First-principles data

IrCo2Al, (110) film, about 7 Å thick, with Cu for the outermost Al by hybrid DFT (HSE06) (remark: doubtful) -> electron work function 4.64 eV
MgYPd4Sn2 (R-3m), (10-10) surface, 5.3 Å film by r2SCAN+SOC -> electron work function 3.84 eV
rhombohedral Fe$_2$CoNi$_2$(10-11) surface (R-3m, rhombohedral), film 8.6 angstroms in thickness by r2SCAN+rVV10 -> electron work function 4.64 eV
Hf3Ge2 (P4/mbm), (101) surface, 9.7 Å film by DFT (r2SCAN) -> electron work function 3.75 eV
La3ZnIn2 (P-3m1), (10-10) surface, 9.4 Å film by hybrid DFT (HSE06) -> electron work function 3.16 eV
tetragonal Ba$_2$SrGa(110) surface (P4/mmm, tetragonal), film 14.5 angstroms in thickness by MS-PBEl -> electron work function 2.45 eV
MnFe2Ni3 (P4/nmm), (100) surface, 10.4 Å film by DFT (PBEsol) -> electron work function 4.64 eV
orthorhombic FeRh$_2$Al$_8$(001) surface (Immm, orthorhombic), film 10.7 angstroms in thickness by hybrid DFT (HSE06) (remark: not the ground state) -> electron work function 4.58 eV
Y2GeSb (Cmcm), (001) surface, 8.2 Å film by r2SCAN+SOC -> electron work function 3.50 eV
orthorhombic TaNbW$_6$(010) surface (Imm2, orthorhombic), film 4.5 angstroms in thickness by DFT (r2SCAN) -> electron work function 4.65 eV
Ti5O2 (C2/c), (001) surface, 8.0 Å film by r2SCAN+rVV10 -> electron work function 3.13 eV
tetragonal WPd$_2$Ag(110) surface (P4/mmm, tetragonal), film 5.9 angstroms in thickness by DFT (PBEsol) -> electron work function 4.75 eV